{"compound": "Ca2Co2O5", "space_group": "Cc, monoclinic", "method": "r2SCAN meta-GGA", "largest single-site spin moment (m_max) [μB]": 2.870}